crystal & symmetry & system & method & calculated band gap Eg [eV] & experiment \\
\hline
hexagonal YSbTe₄ & P6̄m2 & pressure: 1.5 GPa & DFT-PBE & 0.00 & - \\
tetragonal RbMg₂AsS & I4̄m2 & lattice fixed to that of RbCd₂AsS & DFT-PBE & 0.81 & - \\
tetragonal ordered Sn₀.₅Ge₀.₅O₂ & I4̄m2 & - & DFT-PBE & 1.08 & - \\
trigonal ordered Cd₀.₅Zn₀.₅S & P3m1 & uniaxially strained by +2% along [0001], zero transverse strain & DFT-PBE & 1.34 & - \\
Li2TaNbO6 & R3 & - & DFT-PBEsol & 3.48 & - \\
trigonal GaAl₂Sb₃ & P3m1 & - & GLLB-SC & 0.80 & - \\
rhombohedral FePt & R3̄m & - & LDA (VWN) & 0.00 & FePt (P4/mmm): band gap = 0 eV (metallic, no gap) \\
tetragonal ordered AlP₀.₅As₀.₅ & P4̄m2 & - & DFT-HSE06 & 1.92 & - \\
KEuPd5Cu5 & Cmm2 & - & DFT-PBE & 0.00 & - \\
double perovskite LiSr₂ReO₆ & Fm3̄m & uniaxially strained by +3% along [111], zero transverse strain & PBE0 & 3.81 & - \\
Cs3ZnBr5 & I4/mcm & -4.5% biaxial strain in the (001) plane & DFT-PBEsol & 3.73 & - \\
orthorhombic GaAlPAs & Pmm2 & - & DFT-PBEsol & 1.27 & - \\